CHGNet 0.3.0 (machine-learned potential) gives B2 VRu (space group Pm-3m, cubic) ([111] axis strained uniaxially by +2.4%) a strain energy of 1.632 meV per atom and a uniaxial stress (+ tensile, − compressive) of 1.355 GPa.
DFT (r2SCAN) predicts that TiIr<sub>2</sub>Al (space group Fm-3m, cubic) has a formation energy from the elements of -0.98 eV/atom.
DFT (LDA) gives SrCu<sub>2</sub>O<sub>3</sub> (space group Pmmn, orthorhombic) (+0.8% biaxial strain parallel to (010)) a computed band-gap energy of 0.00 eV.
DD-r2SCANH predicts that Se<sub>2</sub>S (space group P2<sub>1</sub>, monoclinic) (4 GPa) has a computed band-gap energy of 1.84 eV.
PET-MAD-S 1.6 (machine-learned potential) predicts that ZrTi7S8 (space group P-6m2) has a mean atomic volume of 15.3 A^3/atom.
DFT (LDA) gives In<sub>2</sub>Al<sub>4</sub>AsPSb<sub>4</sub> (space group Cm, monoclinic) (+1.12% [001]/[010] shear strain) (remark: doubtful: the gap is so narrow that the bands may be crossed or inverted) a computed band-gap energy of 0.04 eV.
RPA@r2SCAN predicts that Li<sub>3</sub>SbO<sub>4</sub> (space group C2/m, monoclinic) (remark: doubtful: it includes the strain energy of another functional's geometry) has a formation energy from the elements of -2.03 eV/atom.
hybrid DFT (HSE06) predicts that MgCd<sub>6</sub>S<sub>7</sub> (space group R3m, rhombohedral) (ε<sub>biax</sub> = +1.5% in the (0001) plane, all other strains zero) has a nearest-neighbor distance averaged over all atoms of 2.551 Å, a shortest Cd–neighbor distance in the first coordination shell of 2.568 Å and a first-shell Cd bond distance (max.) of 2.576 Å.
DFT-PBEsol gives GeSiO<sub>4</sub> (space group C222<sub>1</sub>, orthorhombic) (+0.5% biaxial strain parallel to (010)) a first-shell O bond distance (max.) of 1.742 Å and a strain component in the direction normal to (010) of -0.110 %.
MACE-MPA-0 (machine-learned potential) predicts that Hf<sub>2</sub>Nb<sub>2</sub>WC<sub>5</sub> (space group R3m, rhombohedral) has a mean atomic volume of 11.6 A^3/atom.
DFT (r2SCAN) gives Ga<sub>4</sub>Al<sub>4</sub>Sb<sub>5</sub>As<sub>3</sub> (space group P3m1, trigonal) a formation energy from the elements of -0.31 eV/atom.
DFT (r2SCAN) gives Mg<sub>4</sub>SnSiO<sub>8</sub> (space group P3m1, trigonal) a median optical transition energy of 11.24 eV.